DFT results

1. C6H2F4O2 [P21/c], +2% biaxial strain in the (010) plane: rVV10 (remark: doubtful) direction-averaged hole mass mh (harmonic mean) 7.552 m0
2. SrTa2O6 (strontium metatantalate) [C2/m], biaxial ε∥ = +1%, (100) plane: DFT (r2SCAN) (remark: doubtful) direction-averaged hole mass mh (harmonic mean) 1.294 m0
3. Li7NbO6 [R3], +2% biaxial strain in the (11-20) plane, other dimensions held: DFT-LDA direction-averaged hole mass mh (harmonic mean) 1.208 m0, E_strain 5.492 meV/atom, average of the two in-plane principal stresses (tension taken as positive) 4.590 GPa
4. α-B [R-3m], -0.8% uniaxial strain along [11-20]: DFT (r2SCAN) direction-averaged hole mass mh (harmonic mean) 0.271 m0, E_strain 0.678 meV/atom, uniaxial tensile stress (negative in compression) -3.613 GPa [measured: unstrained B (β-rhombohedral, R-3m): hole mass = 1.8 m_e]
5. ScSb3Se4Te2 [Cm]: r2SCAN+rVV10 direction-averaged hole mass mh (harmonic mean) 0.622 m0
6. Mo2O2ICl7 [P1], at 2 GPa: hybrid DFT (HSE06) (remark: doubtful) direction-averaged hole mass mh (harmonic mean) 2.135 m0
7. C4OS5 [Pc], pressurized to 4 GPa: DFT-LDA direction-averaged hole mass mh (harmonic mean) 1.355 m0
8. C10H8N6 [P2_1/c], shear strain of +3.38% between the [100] and [010] directions: r2SCAN+D3(BJ) (remark: doubtful) direction-averaged hole mass mh (harmonic mean) 3.281 m0
9. C22Cl14 [C2/m]: r2SCAN+rVV10 direction-averaged hole mass mh (harmonic mean) 0.887 m0
10. NaAlSiO4 [C2]: revTPSS (remark: doubtful) direction-averaged hole mass mh (harmonic mean) 7.783 m0
11. CoI3 [C2/m], [010] axis strained uniaxially by +1.6%: GLLB-SC (remark: doubtful) direction-averaged hole mass mh (harmonic mean) 0.801 m0
12. Ne (neon) [Fm-3m]: rVV10 (remark: doubtful: two programs disagree under rVV10) direction-averaged hole mass mh (harmonic mean) 5.577 m0